* Sr2PdCuAs4 in Amm2: DFT-r2SCAN volume 21.6 Å³/atom
* Hf3FeRu2 in P4/mmm: DFT-r2SCAN mean Bader charge (Hf) 1.47 e, mean Bader charge (Fe) -1.23 e, mean Bader charge (Ru) -1.60 e
* orthorhombic Ba<sub>4</sub>AsOTe in Cmcm, orthorhombic: r2SCAN+rVV10 volume 33.9 Å³/atom
* rhombohedral Ca<sub>2</sub>MgPd<sub>3</sub> in R-3m, rhombohedral: DFT-r2SCAN interband ε2 (0.5 eV) 24, interband ε2 (0.75 eV) 53, interband ε2 (1 eV) 37, interband ε2 (1.25 eV) 33, interband ε2 (1.5 eV) 24, interband ε2 (2 eV) 10
* YScPd2Ga2 in P-3m1: DFT-r2SCAN plasma frequency 4.68 eV, rms Fermi velocity 5.50 ×10⁵ m/s, resistivity times mean free path 12.9 ×10⁻¹⁶ Ω m², lowest plasma frequency 4.43 eV, highest plasma frequency 5.14 eV, resistivity times mean free path along best axis 10.0 ×10⁻¹⁶ Ω m²
* RbUO3 in Pm-3m: r2SCAN+U mean Bader charge (Rb) 0.84 e, mean Bader charge (U) 2.84 e, mean Bader charge (O) -1.22 e
* PbCrO(BO3) in Pnma: r2SCAN+U magnetic moment 0.00 μB/atom
* orthorhombic KCdICl<sub>2</sub> in Cmcm, orthorhombic: DFT-HSE06 computed least direct gap 3.66 eV, computed band gap with spin-orbit coupling 3.39 eV, computed least direct gap with spin-orbit coupling 3.43 eV
* K3La2BiS6 in C2/m: r2SCAN+rVV10 volume 28.0 Å³/atom
* cubic RhPdCuIn in F-43m, cubic: DFT-r2SCAN (remark: metallic, and in good metals electrons carry most of the heat) bulk over shear modulus 2.92, longitudinal sound speed 4.81 km/s, transverse sound speed 2.33 km/s, mean sound speed 2.62 km/s, Debye temperature 317 K, minimum lattice thermal conductivity 0.87 W/(m K)
* monoclinic CsAlH<sub>5</sub>As<sub>3</sub>O<sub>12</sub> in Cc, monoclinic: DFT-r2SCAN elastic constant (C11) 111 GPa, elastic constant (C12) 27.8 GPa, elastic constant (C13) 26.7 GPa, elastic constant (C22) 56.7 GPa, elastic constant (C23) 23.0 GPa, elastic constant (C33) 60.8 GPa
* Ca2Mg3Ir2Ga in Cm: DFT-r2SCAN absorption of a small sphere in water (400 to 700 nm) 20 μm²/μm³, absorption of a small sphere in water (700 to 1350 nm) 6.6 μm²/μm³
* tetragonal plumbic oxide in I4<sub>1</sub>/amd, tetragonal: DFT-r2SCAN hole mass (in the ab plane) 2.2 m_e, hole mass (along c) 6.1 m_e
* UFe₈Al₄ in I4/mmm: DFT-r2SCAN (remark: metallic, and in good metals electrons carry most of the heat) bulk over shear modulus 1.95, longitudinal sound speed 5.34 km/s, transverse sound speed 2.95 km/s, mean sound speed 3.28 km/s, Debye temperature 407 K, minimum lattice thermal conductivity 1.1 W/(m K)
* orthorhombic BaSmAuTe<sub>3</sub> in Cmcm, orthorhombic: r2SCAN+rVV10 electron mass (along a) 0.35 m_e, electron mass (along c) 1.1 m_e, electron mass (along b) 1.7 m_e
* Na3LiSn2O6 in C2/m: DFT-r2SCAN distance to the next valence band 0.00 eV